Simulation summary

MS1 predicts that HgGaSbTe (space group R3m, no. 160) has a calculated highest occupied to lowest unoccupied eigenvalue gap of 0.000 eV.

DFT (LDA) predicts that Ga_Sn (site 1 of 2) in Pb2Sn4S3Se3 (space group P2/m, no. 10) (substitution level 1/8) has a calculated highest occupied to lowest unoccupied eigenvalue gap of 0.000 eV.

DSH predicts that H_O (site 3 of 3) in NaFeSe2O8 (space group C2/m, no. 12) (substitution level 1/24) has a calculated highest occupied to lowest unoccupied eigenvalue gap of 2.779 eV, a total spin magnetic moment of the cell of 14 μB and a largest single-site spin moment (m_max) of 4.421 μB.

DFT (r2SCAN) gives neutral V_Sn in Cu2ZnSnO4 (space group C2/m, no. 12) (simulation box of 32 atoms) a calculated highest occupied to lowest unoccupied eigenvalue gap of 0.000 eV.

WC predicts that BeAg2SnSe4 (space group I-42m, no. 121) has a calculated highest occupied to lowest unoccupied eigenvalue gap of 0.000 eV.

GW (G₀W₀@r²SCAN) gives Te_I (4-fold site) in RbMnI3 (space group P-1, no. 2) (substitution level 1/18) a calculated highest occupied to lowest unoccupied eigenvalue gap of 2.465 eV.

DFT (r2SCAN) gives Mn_Fe in VFeF6 (space group R-3, no. 148) (substitution level 1/4) (remark: doubtful) a calculated highest occupied to lowest unoccupied eigenvalue gap of 0.000 eV.

HISS gives Br_Cl in Ba3Tm2O5Cl2 (space group I4/mmm, no. 139) (substitution level 1/4) a calculated highest occupied to lowest unoccupied eigenvalue gap of 5.727 eV, a total spin magnetic moment of the cell of 8 μB and a largest single-site spin moment (m_max) of 1.962 μB.

B3PW91 predicts that Ni_Ge in beta-Ge3N4 (doped with 16.7% nickel) has a calculated highest occupied to lowest unoccupied eigenvalue gap of 0.000 eV, a total spin magnetic moment of the cell of 2 μB and a largest single-site spin moment (m_max) of 0.975 μB.

DFT (r2SCAN) gives Zn_In in InAlBi2 (space group I-42d, no. 122) (substitution level 1/8) a calculated highest occupied to lowest unoccupied eigenvalue gap of 0.000 eV.

DD-r²SCANH gives neutral V_N (site 7 of 8) in Sc4InGa3N8 (space group P3m1, no. 156) (simulation box of 48 atoms) a calculated highest occupied to lowest unoccupied eigenvalue gap of 0.000 eV.

DFT (LDA) gives Al substituting for N in CuBC4N4 (space group P-43m) (1 in 16) a calculated highest occupied to lowest unoccupied eigenvalue gap of 0.883 eV.

DFT-PBEsol predicts that Cd_Ga (site 4 of 4) in InGa4Al3Sb8 (space group R3m, no. 160) (substitution level 1/16) has a calculated highest occupied to lowest unoccupied eigenvalue gap of 0.000 eV.

DD-r²SCANH predicts that neutral V_Na in kosmochlor (NaCrSi2O6) (simulation box of 40 atoms) (remark: doubtful: the k-mesh, or the interpolation on it, may be too coarse) has a calculated highest occupied to lowest unoccupied eigenvalue gap of 0.839 eV.

DFT (r2SCAN) gives S_P (site 4 of 4) in B3P2Sb (space group P3m1, no. 156) (substitution level 1/16) a calculated highest occupied to lowest unoccupied eigenvalue gap of 0.000 eV.

r²SCAN+D3(BJ) predicts that TiPt2S5Se (space group P3m1, no. 156) has a calculated highest occupied to lowest unoccupied eigenvalue gap of 0.182 eV.